First-principles data

reconstructed β-Si3N4(0001) without any termination, one impact of a neutral 5 eV O atom, impinging along the normal, 0.1 Å from the highest Si atom, its line 0.10 Å from an Si 0.6 Å down from the top and 1.66 Å from an N at the top, 0 K slab, depth counted downward from the host's highest atom, negative above it
functional: r²SCAN molecular dynamics
remark: one trajectory, not a mean
nearest-neighbor distance dNN of the projectile at 1.1 fs: 3.27 Å
nearest-neighbor distance dNN of the projectile at 9.1 fs: 2.74 Å
nearest-neighbor distance dNN of the projectile at 16.9 fs: 2.14 Å
nearest-neighbor distance dNN of the projectile at 24.5 fs: 1.46 Å
nearest-neighbor distance dNN of the projectile at 28.3 fs: 1.28 Å
nearest-neighbor distance dNN of the projectile at 40.3 fs: 1.93 Å